{"formula": "PbZnSSe", "sg": "P-6m2", "case": "on the lattice of SnZnSSe", "xc": "LDA", "computed smallest direct gap [eV]": 0.939}
{"formula": "monoclinic ordered Ga₀.₇₅Al₀.₂₅P₀.₇₅As₀.₂₅", "sg": "Cm", "case": "+1.6% biaxial strain parallel to (001)", "xc": "PBE", "longest distance from Al to its first shell of neighbours [Å]": 2.475, "strain normal to the (001) plane [%]": -1.410}
{"formula": "Zn6SeTe5", "sg": "P3m1", "xc": "PBEsol", "mean electron effective mass [electron masses]": 0.11}
{"formula": "monoclinic ordered W₀.₅Mo₀.₅Se₁.₇₅Te₀.₂₅", "sg": "Cm", "case": "+1.5% biaxial strain parallel to (100)", "xc": "r2SCAN+rVV10", "lattice constant a [Å]": 27.07, "lattice constant b [Å]": 3.383, "lattice constant c [Å]": 5.852, "density [g/cm³]": 7.869, "mean distance to the nearest neighbour [Å]": 2.552, "shortest distance from Se to its first shell of neighbours [Å]": 2.526}
{"formula": "trigonal In₄Pd₃Au", "sg": "P3m1", "xc": "LDA", "density of states within about 0.2 eV of the Fermi level [states/eV per atom]": 0.420}
{"formula": "orthorhombic Ge₃C₂", "sg": "Imm2", "case": "at 4 GPa", "xc": "rev-vdW-DF2", "lattice constant a [Å]": 2.950, "lattice constant b [Å]": 2.963, "lattice constant c [Å]": 31.13, "density [g/cm³]": 5.903, "mean distance to the nearest neighbour [Å]": 2.064, "shortest distance from C to its first shell of neighbours [Å]": 1.701}
{"formula": "monoclinic Zn₂As₂O₇ (zinc pyroarsenate)", "sg": "C2/m", "case": "uniaxial strain ε = +2% along [010]", "xc": "r²SCAN", "mean electron effective mass [electron masses]": 0.30}
{"formula": "ZnSiN2", "sg": "R3m", "case": "-2.4% biaxial strain in the (0001) plane", "xc": "PBE", "volume [Å³ per atom]": 10.4}
{"formula": "rhombohedral Pt₂Mn₃Fe₅", "sg": "R3̄m", "xc": "PET-OMat-S (machine-learned potential)", "elastic constant C44 [GPa]": 40.10}
{"formula": "V3SiO8", "sg": "I222", "xc": "PBE+U", "volume [Å³ per atom]": 9.4}
{"formula": "tetragonal SnNiBaTe₄", "sg": "I4̄", "case": "(001) in-plane biaxial strain of +1.5%, no out-of-plane cell relaxation", "xc": "vdW-DF", "density of states within about 0.2 eV of the Fermi level [states/eV per atom]": 0.451}
{"formula": "Ba2ScTaO6", "sg": "P4/mmm", "xc": "r²SCAN", "remark": "without LO-TO splitting", "highest zone-center phonon frequency [cm⁻¹]": 757}